Calculated properties

## Al2InBP4 [Pm, monoclinic], neutral vacancy on the Al sublattice (V_{Al}) (site 1 of 2), 32-atom cell, from the pure elements
HSE06 results
remark: doubtful: it includes the strain energy of another functional's geometry
E_f: 4.21 eV

## Cr8W [I4/mmm, tetragonal], (110) face, 12.1 Å film
WC results
calculated energy band gap: 0.00 eV

## AgSrBaSbO6 [I-4, tetragonal]
LDA results
volume: 13.4 Å^3/atom

## AlIn4P4Sb [Imm2, orthorhombic], (100) face, 8.4 Å film
HSE06 results
calculated energy band gap: 1.24 eV

## InNiY2 [P4/mmm, tetragonal], (110) face, 9.6 Å film
HSE06 results
remark: doubtful
average DOS within approximately ±0.2 eV of the Fermi level: 0.454 states/eV per atom

## Ti6SnSb2, (10-10) film, about 12 Å thick (on the ordered crystal's own axes), with Ta for the outermost Ti
r2SCAN results
average DOS within approximately ±0.2 eV of the Fermi level: 0.781 states/eV per atom

## AlGaBAs3 [Cm, monoclinic], (010) face, 5.6 Å film
sX-LDA results
calculated energy band gap: 0.58 eV

## InNbTaC [P-6m2, hexagonal]
PET-OMat-S (machine-learned potential) results
isotropic shear modulus μ (Hill approximation): 94.28 GPa
Young's modulus E in the Hill approximation: 234.8 GPa
single-crystal elastic constant C11: 265.3 GPa
single-crystal elastic constant C12: 75.12 GPa
single-crystal elastic constant C13: 109.5 GPa
single-crystal elastic constant C33: 268.5 GPa